First-principles data

iron cobalt boride (Fe2CoB) (space group I-4) was studied in r²SCAN, where its calculated band gap equals 0.00 eV.

thallium tantalum chloride (TlTaCl6) (space group R-3) was studied in GGA-PBE, where its calculated band gap equals 2.61 eV.

MgMoO3(SeO3) (space group P213) was studied in HSE, where its calculated band gap equals 4.98 eV.

lithium borocarbide (LiBC) (space group P6_3/mmc) was studied in r2SCAN+rVV10, where its calculated band gap equals 1.07 eV.

Zr2KAsTe2 (space group P6_3/mmc) was studied in r²SCAN, where its calculated band gap equals 0.00 eV.

Within evGW0, lithium aluminum phosphide (Li6AlP3) (space group Cm) is found to have a calculated band gap of 2.29 eV.

Within r2SCAN+rVV10, silicon diarsenide (SiAs2) (space group I-4) is found to have a calculated band gap of 0.00 eV.

BeScAlS4 (space group Pnma) was studied in r2SCANh, where its calculated band gap equals 2.42 eV.

SrAg2Sn2 intermetallic (space group P4/nmm) was studied in r²SCAN, where its calculated band gap equals 0.00 eV.

LaH(CN2) (space group P2_1/m) was studied in r2SCAN+rVV10, where its calculated band gap equals 3.41 eV.

rubidium hexafluorotantalate (RbTaF6) (space group R-3) was studied in DD-r2SCANH with spin-orbit coupling, where its calculated band gap equals 12.05 eV.

potassium lanthanum telluride (KLaTe2) (space group R-3m) was studied in HSE, where its calculated band gap equals 2.25 eV.